Simulation summary

AlGaSb2O8 in Cm by SCAN (remark: doubtful: it includes the strain energy of another functional's geometry) => energy of mixing from GaSbO4 and AlSbO4 in the C2/m structure 3.690 meV/atom
RbScS2, (11-20) film, about 10 Å thick, with Na for the outermost Rb by PBEsol => mean distance to the nearest neighbour 2.643 Å, height between the outermost atoms 7.668 Å, distance from a replaced site to the nearest atom of the rest of the film 3.102 Å
Sn<sub>5</sub>Si<sub>2</sub>Ge<sub>7</sub> in R3m, H<sub>i</sub><sup>0</sup> defect, 42 atoms per supercell, pure elements as reference by PBEsol => defect formation energy 1.00 eV
AuFe<sub>3</sub>O in Cmcm by r2SCAN+rVV10 => density of states within about 0.4 eV of the Fermi level 0.460 states/eV per atom, spin polarisation near the Fermi level -53.00 %, largest spin moment on one atom 3.199 μB
InPdPtLa in P6<sub>3</sub>mc by r2SCAN+SOC => volume 22.0 Å³/atom
MoWO<sub>4</sub> in C2/m, In<sub>Mo</sub> defect, 1 in every 6 substituted by PBEsol => density of states within about 0.4 eV of the Fermi level 0.368 states/eV per atom
AgTlO2 in R-3m by HSE06 (remark: doubtful) => computed band gap 0.26 eV
ZnPtHf in Cmcm, (100)-oriented surface, film thickness 4.3 Å by PET-MAD-S 1.6 (machine-learned potential) => surface energy 1.97 J/m2
PtAg in P4/nmm, (110) surface, 7.9 Å film by mBEEF => work function 4.91 eV
SnBa<sub>3</sub>Cl<sub>2</sub> in Immm, (001)-oriented surface, film thickness 13.7 Å by MS-B86bl => electron affinity 1.05 eV
Al<sub>2</sub>BP<sub>2</sub>As in I-4m2, (100)-oriented surface, film thickness 5.5 Å by optB86b-vdW (remark: doubtful: it includes the strain energy of another functional's geometry) => surface energy 1.06 J/m2
CrBaP<sub>2</sub>O<sub>7</sub> in P-1 by HSE06 => computed band gap 4.34 eV
KCO<sub>2</sub>H in Cmcm, (100)-oriented surface, film thickness 5.8 Å by LDA => electron affinity 2.73 eV
Cu<sub>2</sub>AgMg in I-4m2, Cu<sub>Ag</sub><sup>0</sup> defect, simulation box of 32 atoms by vdW-DF3-opt1 => density of states within about 0.4 eV of the Fermi level 0.301 states/eV per atom
Fe<sub>3</sub>CrSb<sub>4</sub> in P-3m1, (10-10)-oriented surface, film thickness 3.4 Å by HSE06 (remark: doubtful: it includes the strain energy of another functional's geometry) => surface energy 0.42 J/m2
Cd<sub>8</sub>Se<sub>5</sub>Te<sub>3</sub> in P3m1, Se<sub>i</sub><sup>0</sup> defect, simulation box of 48 atoms by r²SCAN => computed widest gap near the Fermi level 0.501 eV, computed gap between filled and empty levels 0.501 eV
Mg2CdN2 in I4/mmm by HSE06 (remark: doubtful) => computed band gap 0.55 eV
CrNaSe<sub>2</sub> in R3m, (11-20)-oriented surface, film thickness 9.3 Å by PBEsol+U (remark: doubtful: it includes the strain energy of another functional's geometry) => surface energy 0.73 J/m2
BiAuPd<sub>4</sub>Mg<sub>2</sub> in R-3m, (11-20)-oriented surface, film thickness 4.5 Å by HSE06 => computed band gap 0.00 eV
GaAl<sub>3</sub>Lu<sub>4</sub>C<sub>4</sub> in Cm by HSE06 => density of states within about 0.4 eV of the Fermi level 0.092 states/eV per atom, energy of mixing from LuAlC and LuGaC in the Cmcm structure -1.550 meV/atom
In<sub>4</sub>RhIr<sub>3</sub> in I4/mmm by HSE06 (remark: doubtful: it includes the strain energy of another functional's geometry) => energy of formation -0.32 eV/atom
MgPb2S3 in P-3m1 by PBEsol => mean electron mass 0.27 m_e
Zn<sub>12</sub>Nb<sub>2</sub>TiTa in I4/mmm by r²SCAN => volume 14.7 Å³/atom
AlBa<sub>2</sub>Te<sub>4</sub> in P2<sub>1</sub>/m, Vac<sub>Al</sub><sup>0</sup> defect, simulation box of 28 atoms by HSE06 (remark: doubtful) => density of states within about 0.4 eV of the Fermi level 0.524 states/eV per atom